Computed values

WC run on tetragonal NaAgHgTe2 in #115 finished: calculated E_gap = 0.0 eV
PBEsol run on orthorhombic PdAuSn8 in #21, biaxially strained by +1% in the (001) plane finished: average of the two in-plane principal stresses (tension taken as positive) = 1.011 GPa